Simulation summary

Formula, Symmetry, Case, Functional, Remark, Result
polar orthorhombic Pca2_1 phase of HfO2 with 12.5% of its cations replaced by Al clustered on neighbouring sites and 3.12% of its O sites vacant for charge compensation, -, "0 GPa, relaxed Hf28Al4O62 supercell, single domain, 1-axis on the long axis, 3-axis on the polarization vector as defined from cubic fluorite", r2SCAN+rVV10, -, frozen-ion piezoelectric constant e33 0.52 C m⁻²; internal-strain contribution to the piezoelectric constant e33 -2.02 C m⁻²; unrelaxed-ion elastic constant C33 446 GPa
bare α-Al2O3 (0001) substrate, -, "surface Al atom (bonded to 5 O; 1.1 Å below the adsorbate-free surface's top heavy atom; one of 2 alike) beside reacted NF3 (split into NO (with O from the slab, with no bond to the surface) and 3 × F (on Al)), areal coverage of 0.73 per square nanometer", r2SCAN ΔSCF on r2SCAN+rVV10 geometries, "its lab check passed, but had no case like this; other products may be lower", Al 2p3/2 core-level shift with respect to the substrate line 0.10 eV; initial-state component of the Al 2p3/2 binding energy shift with respect to the substrate line -0.04 eV; screening component of the substrate-referenced aluminum 2p3/2 binding-energy shift 0.14 eV
Ru(0001) (clean surface), -, "reaction [C4H9S]* + MoCl5 → Cl* + [C4H9S]MoCl4 at a full inhibitor layer of butanethiol (bound by BuSH → C4H9S* + ½ H2; 5.7 per nm²), less one molecule per cell,, A = 1.57 nm² per cell", rev-vdW-DF2//r2SCAN+rVV10, "not checked against measurements; from a constrained structure, not a true saddle; the top may be a constrained point on the way into the layer", energy of the transition state with respect to the separated reactants -1.07 eV
bare Mo(110) slab, -, "C atom (in CO; bonded to O, and to 3 Mo of the surface; one of 2 alike) of the adsorbed product of the step Co(C5H5)(CO)* → Co(C5H5)* + CO* (earlier: CoCp(CO)2 dissociates at its bond to CO), areal coverage of 0.89 per square nanometer", RPBE ΔSCF on r2SCAN+rVV10 geometries, not checked against measurements; the product may have lower forms, "C 1s core-electron binding energy shift (ΔCEBE) relative to C bonded to O and Co in the free CpCo(CO)2 molecule, corrected by adding the adsorbate-free surface's work function -3.56 eV"
reaction RuCl2Br2(g) → RuCl2Br(g) + Br(g), -, -, CCSD(T)//ωB97X-D3(BJ), not checked against measurements; some of this molecule's thresholds have a large triples correction, dissociation energy at 0 K 1.93 eV
cubic diamond (C), -, "As in an interstitial position, 1 × 10²⁰ cm⁻³ defects in the +2 charge state, 1 unpaired electron each, excluding scattering by free carriers", PBEsol (partly with r2SCAN force constants) + T-matrix and Boltzmann transport, "the same calculation in r2SCAN missed its lab check on dopants that give free carriers; leaves out scattering by the defect's spin or reorientation; from a small supercell, whose images affect the defect strongly", lattice thermal conductivity at 300 K with defect scattering from force-constant changes only (defect mass neglected) 555 W/mK
2×1-reconstructed Ge(100) with each dimer atom terminated by one H, -, "reaction Ge-H* + TiCl4 → Ge-TiCl3* + HCl (ligand exchange on a hydrogen-ended surface), A = 1.28 nm² per surface cell", HSE06-D3(BJ)//r2SCAN+rVV10 with a ωB97M-V cluster correction, not checked against measurements, "barrier height referenced to the adsorbed state 1.50 eV; ETS − E(separated reactants) 0.91 eV; reverse barrier from the adsorbed products 0.56 eV; energetic span of the reaction path, desorption included (largest rise from any state to a later one) 1.50 eV"
CoI⁻ + O dissociation channel of electron attachment to an isolated CoOI molecule, -, -, ωB97M-V//ωB97X-D3(BJ), "not checked against measurements; unsure, as CCSD(T) disagrees; a ground state's spin is unsure", thermodynamic threshold energy at 0 K 2.32 eV
gaseous Cu(OH)(dmap)⁺, -, "triplet, cation of: (1-dimethylamino-2-propoxo)(hydroxo)copper", ωB97X-D3(BJ), a ground state's spin is unsure; the ion is at best metastable, Hirshfeld partial charge on copper 0.65 e; Hirshfeld charge of the hydroxo ligand -0.22 e; Hirshfeld charge on the 1-dimethylamino-2-propoxo ligand 0.57 e; Hirshfeld spin on Cu 0.61; Hirshfeld spin density on the hydroxide ligand 0.31; Hirshfeld spin population on the 1-dimethylamino-2-propoxo ligand 1.08
amorphous gallium zinc oxide with an atomic Ga:Zn ratio of 1:5, -, "Ga atom (bonded to 4 O at 1.77 to 1.93 Å), quenched, defect-free, sample ID 2", r2SCAN with semicore states, "such values missed their lab check; a learned potential made the glass; the sign means little, as η is near 1", ⁷¹Ga quadrupolar coupling constant C_Q 30.8 MHz
Si–Si bond cleavage by water in the Si cluster model SiH(OH)2-SiH3 in the aqueous phase, -, "direct pathway with no adduct intermediate, in pure water, 3 extra water molecules treated explicitly", r2SCAN-D4/SMD//B3LYP-D4, "this method missed its lab check; in ωB97M-V/SMD it lies below a neighboring minimum, so is no barrier from that side", free energy at 25 °C of the second activated complex (2 hydrogen transfers) relative to the sum of the individual reactant free energies 47.0 kJ/mol
amorphous In-Ga-Zn oxide (In:Ga:Zn = 2:1:2), -, "O atom (bonded to 1 In, 1 Ga and 2 Zn; 2.48 Å from the defect) at an O vacancy holding one H (charge +1; as H on metal; the missing O was bonded to 2 In and 2 Zn; nearest metals Zn at 1.8 Å, Zn at 1.9 Å, In at 2.2 Å, In at 2.6 Å and Ga at 3.4 Å)", DFT (r2SCAN), "such values missed their lab check; a learned potential made the glass; the sign means little, as η is near 1", ¹⁷O C_Q -2.11 MHz; η (EFG) 0.95
gas-phase reaction SiCl(CH3)3 + cyclo[NHSiH2NHSiH2] → Si(CH3)3(cyclo[NSiH2NHSiH2]) + HCl, -, second reactant: a molecular model of a silazane ring of two Si; surface modeled: silicon nitride, ωB97X-D3(BJ), a structure keeps a stray imaginary mode, reacting H-N bond distance in reactant 2 1.00 angstrom; Mayer bond order in reactant 2 of the H–N bond involved in the reaction 0.96
baddeleyite-type HfO2, -, "W in an interstitial position, charge -1, spin 1/2, about C1 symmetry, nucleus: Hf with 7 O at 2.04 to 2.23 Å, 5.24 Å from the atom with the most spin", r2SCAN on HSE06 geometries, -, spin-up minus spin-down electron count in the atom's Voronoi cell 0.011 electrons
low-cristobalite SiO2(101) carrying 4.9 single silanol (≡Si–OH) sites per nm², -, "etch step (*O)SiF3 + CH2F2(g) → *OCH2F + SiF4(g) (CH2F2 breaking the last Si-O back bond; once the site has reacted with 2 HF), simulation cell of 1.63 nm²", r2SCAN+rVV10, not checked against measurements, pre-reaction adsorption energy (negative = favorable) -0.44 eV; ΔE_rxn with reactants and products at infinite separation -0.02 eV; reaction energy from separated reactants to separated products at the most favorable site found -0.12 eV; energy of reaction from infinitely separated reactants to surface-bound products prior to desorption -0.56 eV; desorption energy of the gas-phase product 0.54 eV
beta-Si3N4, P63/m, "B on Si's site next to interstitial O, charge -1", DFT (r2SCAN), such values missed their lab check, N 1s EB(defective) − EB(pristine) in the initial-state picture for an atom 0.9 Å from the defect centre 1.61 eV; N 1s EB(defective) − EB(pristine) in the initial-state picture for an atom 1.8 Å from the defect centre -0.82 eV; Si 2p EB(defective) − EB(pristine) in the initial-state picture for an atom 2.2 Å from the defect centre -0.18 eV; N 1s EB(defective) − EB(pristine) in the initial-state picture for an atom 2.2 Å from the defect centre -0.81 eV; Si 2p EB(defective) − EB(pristine) in the initial-state picture for an atom 2.4 Å from the defect centre -0.26 eV; Si 2p EB(defective) − EB(pristine) in the initial-state picture for an atom 2.6 Å from the defect centre -0.51 eV
the gas-phase dissociative ionization e⁻ + IrF3(OH) → IrF3 + OH⁺ + 2 e⁻, -, -, r2SCAN-D4//ωB97X-D3(BJ), not checked against measurements, thermodynamic threshold energy at 0 K 16.57 eV
"H2O2 adsorbed on TiN(111), with a full layer of O in the places of the next N", -, "coverage 1.08 per nm², intact", r2SCAN+rVV10, "not checked against measurements; an idealized termination; at best metastable, as a reacted form is lower in r2SCAN+rVV10", "energy of adsorption, negative when adsorption is favorable -0.39 eV"
CTa, "Fm-3m, no. 225", "N_i diffusion, N2 atmosphere at 1 bar, treated as a dilute solid solution with no compound precipitation", RPBE + harmonic transition-state theory on rescaled r2SCAN geometries and vibrations, not checked against measurements, log₁₀ of the permeability Φ (atoms m⁻¹ s⁻¹) at 100 °C -53.8; log₁₀ of the permeability Φ (atoms m⁻¹ s⁻¹) at 400 °C -21.8; log₁₀ of the permeability Φ (atoms m⁻¹ s⁻¹) at 800 °C -6.9
W(110) (clean surface), -, "tetrakis(dimethylamido)hafnium adsorbed on a full inhibitor layer of iodoethane (bound by EtI → C2H4* + I* + ½ H2; 2.7 per nm²), less one molecule per cell,, A = 1.48 nm² per cell", r2SCAN+rVV10, the reference layer relaxed to a lower form, "shortest hydrogen–tungsten distance, from the molecule to the surface 2.49 angstrom; Hf height of the precursor above the pristine layer's top heavy atom 2.9 angstrom; net QTAIM (Bader) charge of the adsorbed species -0.03 e"
amorphous InGaZnO4 (cooled at 270 K/ps), -, "O atom (bonded to 1 In and 2 Ga at 1.86 to 2.22 Å), defect-free, quenched sample 4", LAK on r2SCAN geometries, such values missed their lab check; a learned potential made the glass, ¹⁷O C_Q 4.94 MHz
vacant O site near the junction of Si2N2O with the (001) surface of Si, -, "0.1 Å on the Si side of interface 2, site bonded to 2 Si atoms", DFT (r2SCAN), one site in one model; shallow levels aren't counted, thermodynamically stable charge state across the entire band gap of Si 0.00 e
"4H-SiC(0001), with one H on each top Si atom, after adsorbing 2.0 HCl per nm²", -, 0.98 nm² cell, rev-vdW-DF2//r2SCAN+rVV10, "a rebuilt layer, which a real surface needn't reach; on the hexagonally stacked one of this polytype's two terraces; r2SCAN+rVV10 missed its lab check on level shifts", "vacuum-level shift ΔE_vac from the unmodified surface, with the slab-interior potential as reference 0.17 eV"
self-trapped holes (a peroxide at charge +2) in amorphous In-Zn oxide (In:Zn = 1:5), -, mean over sites at the top of the valence band, DD-PBE0, "a learned potential made the glass; not checked against measurements, and a related check on crystals missed", (2+/0) level's depth below the conduction band minimum 1.72 eV; (2+/0) level relative to the valence band maximum 1.04 eV